Compound & Symmetry & System & Method & Remark & Result & observed \\
\hline
BaTi3O6 & P4/mmm & at 3 GPa & GGA-PBE & - & ΔV/V -1.702 % & - \\
Au3 C1 Fe2 & P4332, No. 212 & - & GGA-PBE & - & E_form 0.82 eV/atom & - \\
Fe2CoNiB4 & Pm & +1.2% shear strain between [100] and [010] & GGA-PBEsol & - & density of states N(E) averaged over approximately EF ± 0.2 eV 0.525 states/eV per atom; degree of spin polarisation around EF -59.69 %; highest spin magnetic moment among all atomic sites 0.709 μB; strain energy Es 0.710 meV per atom; shear stress 2.472 GPa & - \\
Be1 Bi2 Ge1 & R3m, No. 160 & - & GGA-PBE & - & density of states N(E) averaged over approximately EF ± 0.2 eV 0.174 states/eV per atom; avg. Fermi velocity vF 6.375 10⁵ m/s & - \\
HfZr2Se6 & P-3m1 & - & GGA-PBEsol & doubtful & density of states N(E) averaged over approximately EF ± 0.2 eV 0.302 states/eV per atom & - \\
Ga2PBr & R3m & - & PBE+D3(BJ) & - & cell volume per atom 26.0 Å³/atom & - \\
Al1 B1 P2 & C2/m, No. 12 & - & GGA-PBE & - & density of states N(E) averaged over approximately EF ± 0.2 eV 0.258 states/eV per atom & - \\
Ti2PbC MAX phase & - & biaxially strained by -0.75% in the (0001) plane & GGA-PBE & - & density of states N(E) averaged over approximately EF ± 0.2 eV 0.513 states/eV per atom & - \\
CoNiSbI & P3m1 & - & rev-vdW-DF2 & - & ρ_calc 6.779 g/cm^3; ⟨dNN⟩ 2.535 angstrom; cell length a 3.741 angstrom; c 7.403 angstrom; avg. NN distance at the Sb site (4 neighbors) 2.553 angstrom & - \\
Bi1 O2 S1 Sc1 & I4mm, No. 107 & - & MACE-MPA-0 (machine-learned potential) & - & E_form -2.01 eV/atom & - \\
Ag1 Na1 Nb2 O6 & R3, No. 146 & under an applied pressure of 2 GPa & GLLB-SC & doubtful & electron effective mass m* 1.12 m0 & - \\
As2 Ni1 & C2/c, No. 15 & +2% [001] uniaxial strain & GGA-PBEsol & without LO-TO splitting & highest optical phonon frequency at Γ 311 cm-1 & - \\
B1 In1 N2 & I-42d, No. 122 & - & PET-OMAD-S (machine-learned potential) & - & c44 168.3 GPa; isotropic Poisson ratio (VRH) 0.270; longitudinal sound velocity vl (polycrystalline) 7.564 km/s; transverse wave speed cT in a polycrystalline solid 4.247 km/s; θD from the mean sound velocity 663.2 K & - \\
wurtzite AlP & P63mc, No. 186 & - & HSE & - & calculated band-gap energy 2.87 eV & AlP (F-43m): band gap 2.45 eV (300 K, indirect) \\
Al2 Ga2 N3 Sb1 & P3m1, No. 156 & - & PET-OMat-S (machine-learned potential) & - & cell volume per atom 14.9 Å³/atom & - \\
ReMoS4 & - & sheet & rSCAN & - & E_form -0.69 eV/atom & - \\